{"formula": "hexagonal ZrTaSi (zirconium tantalum silicide)", "sg": "P-62m", "xc": "PBEsol", "softest optical mode frequency at q = 0 (negative if unstable) [cm⁻¹]": -59.51}